r²SCAN gives tetragonal GaMgSrGe₂ (space group I-4m2, tetragonal) a mean Bader charge on strontium atoms of 1.39 e, a mean Bader charge on magnesium atoms of 1.56 e, a mean Bader charge on gallium atoms of -0.27 e and a mean Bader charge on germanium atoms of -1.34 e.
r2SCAN+rVV10 gives triclinic Au₂AgF₁₂ (space group P-1, triclinic) an Ag-projected spin moment magnitude from a calculation with spin-orbit coupling of 0.56 μB.
r²SCAN predicts that orthorhombic Zn₂Au₃Ba₂ (space group Cmcm, orthorhombic) has a bulk resistivity times mean free path along the axis where the product is largest of 25.7 ×10⁻¹⁶ Ω m².
r²SCAN gives Zr3Cu (space group P4/mmm) a CIELAB lightness L* of 82, a CIELAB a* of 2, a b* (CIELAB color) of 5 and a C* of 5.
r2SCAN+rVV10 gives orthorhombic La₄Se₃S (space group Cmmm, orthorhombic) an atomic volume of 27.4 Å^3/atom.
r²SCAN gives Ca3RhIn2 (space group C2/c) a σ_abs/V for a small spherical nanoparticle in water at λ = 400–700 nm of 23 μm²/μm³ and a σ_abs/V for a small spherical nanoparticle in water at λ = 700–1350 nm of 6.9 μm²/μm³.
r²SCAN predicts that trigonal Be₂NaK₃H₈ (space group P-3m1, trigonal) has an atomic volume of 13.6 Å^3/atom.
r²SCAN gives trigonal MoNaTeO₆ (space group P-31c, trigonal) an average electron effective mass of 3.80 m_e.
r²SCAN gives Sc8C2O (space group C2/m) a g(E_F) of 0.43 per eV per atom.
r²SCAN gives orthorhombic AlAuCa (space group Pnma, orthorhombic) a partial DOS of Ca 3d states at E_F per eV and Ca atom of 0.29, a partial DOS of Au 5d states at E_F per eV and Au atom of 0.054 and a partial DOS of Al 3p states at E_F per eV and Al atom of 0.46.
r²SCAN predicts that hexagonal SnRh₂Sr (space group P6₃/mmc, hexagonal) has a computed band gap of 0.00 eV.
r²SCAN gives monoclinic Ag₇La₃Si₄ (space group C2/m, monoclinic) an intensity reflection coefficient at 450 nm of 50 %, an intensity reflection coefficient at 550 nm of 52 %, an intensity reflection coefficient at 633 nm of 53 % and an intensity reflection coefficient at 650 nm of 53 %.
r²SCAN gives Ba3YB9O18 (space group P63/m) an average electron effective mass of 0.56 m_e.
r²SCAN gives tetragonal Ru₄NiY₅ (space group P4/mmm, tetragonal) a plasma energy ħω_p of 5.16 eV, a √⟨v_F²⟩ of 6.35 ×10⁵ m/s, a ρ_0 × λ of 12.4 ×10⁻¹⁶ Ω m², a plasma frequency along the direction where it is lowest of 5.08 eV, a largest principal plasma frequency of 5.19 eV and a resistivity × MFP along the best axis of 12.1 ×10⁻¹⁶ Ω m².
r2SCAN+rVV10 shifted to the HSE06 gap predicts that monoclinic C₁₁H₁₃NO (space group P2₁, monoclinic) has a photon energy at which the direct absorption coefficient reaches 1 μm⁻¹ of 4.78 eV, a computed absorption onset relative to the band gap of 0.08 eV, a photon energy at which the direct absorption coefficient reaches 10 μm⁻¹ of 4.83 eV, a direct absorption coefficient at 589 nm of 0.00 per μm and a η_max of an ideal 0.5 μm thick solar cell (direct transitions only) of 0.0 %.
r2SCAN shifted to the HSE06 gap predicts that orthorhombic Cu₃O₆As (space group Cmc2₁, orthorhombic) has a computed absorption onset relative to the band gap of 0.21 eV, a photon energy at which the direct absorption coefficient reaches 10 μm⁻¹ of 2.80 eV, a direct absorption coefficient at 589 nm of 0.00 per μm and a η_max of an ideal 0.5 μm thick solar cell (direct transitions only) of 7.5 %.
HSE06 predicts that hexagonal AlMnSm₃S₇ (space group P6₃, hexagonal) (remark: 4f levels left out) has a computed band gap of 2.84 eV.
r2SCAN with spin–orbit coupling gives tetragonal GaRh₄Cr₃ (space group I4/mmm, tetragonal) a magnetocrystalline anisotropy constant of -2.18 MJ/m³ and an E_MAE of -0.49 meV per magnetic atom.
r²SCAN gives Y8CAs3S3 (space group R-3m) a bulk resistivity times mean free path along the axis where the product is largest of 30.0 ×10⁻¹⁶ Ω m².
r2SCAN with spin–orbit coupling gives rhombohedral LiNaRbSb (space group R3m, rhombohedral) a SOC-induced valence-band spin splitting of 0.00 meV, a spin splitting of the conduction band of 0.00 meV and a conduction-band spin-splitting coefficient α of 0.08 eV Å.
r2SCAN+rVV10 gives monoclinic RhTlCl₆ (space group C2, monoclinic) an atomic volume of 25.0 Å^3/atom.
r²SCAN gives monoclinic Zr₂Se₃ (space group C2/m, monoclinic) an unscreened plasma energy of the conduction electrons of 3.72 eV, a minimum unscreened plasma energy over polarizations of 2.97 eV, a position of the lowest plasmon resonance of 19.43 eV, a solar absorptivity of the opaque material of 56 %, a visible light transmittance of a 10 nm film of 63 % and a hyperbolic bandwidth of 0.00 eV.
r²SCAN gives V2WRu (space group P4/mmm) an EFG tensor eigenvalue V_zz for V of 0.01 ×10²¹ V/m², an EFG tensor eigenvalue V_zz for W of 13.3 ×10²¹ V/m², an EFG asymmetry parameter η at the W site of 0.00, an EFG tensor eigenvalue V_zz for Ru of -4.43 ×10²¹ V/m², an EFG asymmetry parameter η at the Ru site of 0.00 and an absolute value of eQV_zz/h at the ruthenium nucleus of 49.3 MHz.
HSE06 gives orthorhombic Pa₂NiLiS₅ (space group Cmc2₁, orthorhombic) a computed band gap of 0.42 eV.
r²SCAN predicts that monoclinic Ti₄CSe₅ (space group C2/m, monoclinic) has a CIELAB lightness L* of 68, a CIELAB a* of 6, a b* (CIELAB color) of 8 and a C* of 10.
r2SCAN+rVV10 gives tetragonal Ba₈Sb₄H₂O (space group I4/mmm, tetragonal) a mean Bader atomic volume of barium of 29.4 Å^3, a mean Bader atomic volume of antimony of 58.0 Å^3, a mean Bader atomic volume of oxygen of 17.0 Å^3 and a mean Bader atomic volume of hydrogen of 11.2 Å^3.
r²SCAN predicts that hexagonal Ir₂Si₃ (space group P6₃/mmc, hexagonal) has an E_f of -0.57 eV/atom.
r²SCAN gives monoclinic GaNi₂Ba₂ (space group C2/c, monoclinic) a hyperbolic bandwidth of 0.00 eV and an average interband contribution to Im(ε) in the 800–2500 nm range of 32.
r²SCAN gives cubic AlAg₂Li (space group Fm-3m, cubic) a reflection dip wavelength λ_dip of 440 nm and a R at the reflectance dip of 29 %.
r²SCAN predicts that orthorhombic AlLi₂H₅ (space group Cmcm, orthorhombic) has a computed minimum direct band gap of 3.67 eV.
r²SCAN predicts that tetragonal Ga₄Ru₅Ti (space group P4/mmm, tetragonal) has a partial DOS of Ti 3d states at E_F per eV and Ti atom of 0.28, a partial DOS of Ru 4d states at E_F per eV and Ru atom of 1.20, a partial DOS of Ga 4s states at E_F per eV and Ga atom of 0.009 and a partial DOS of Ga 4p states at E_F per eV and Ga atom of 0.14.
r²SCAN gives tetragonal Sn₄Au₃PtCa₂ (space group P-4m2, tetragonal) a mean Bader charge on calcium atoms of 1.48 e, a mean Bader charge on platinum atoms of -1.13 e, a mean Bader charge on gold atoms of -1.09 e and a mean Bader charge on tin atoms of 0.36 e.